zinc-blende BP (F-43m) by PBE0 -> single-crystal elastic constant C33 368 GPa, single-crystal elastic constant C44 201 GPa, single-crystal elastic constant C66 201 GPa; vs experiment: C44 160 GPa (293 K)
HgTe (F-43m) by r2SCAN+rVV10 -> single-crystal elastic constant C33 52.8 GPa, single-crystal elastic constant C44 19.9 GPa, single-crystal elastic constant C66 19.9 GPa; vs experiment: C44 20.4 GPa (single crystal, 290 K)